DFT results

Within rev-vdW-DF2 on r2SCAN+rVV10 geometries, one triplet O2 molecule in GeS2 with an amorphous structure (at the bottleneck of one simulation cell, centered 2.62 Å from the nearest atom of the unperturbed glass, shortest guest–host contact O···S 2.84 Å) (remark: not checked against measurements; a learned potential made the glass; the search can miss sites where the gas takes an electron or reacts; the top is approximate, as no saddle converged) is found to have an energy barrier for permeation from the gas phase to the highest saddle point on the most favourable path through the glass of 0.28 eV and an activation energy for diffusion, from the most stable site to the top of the easiest path through the glass of 0.50 eV.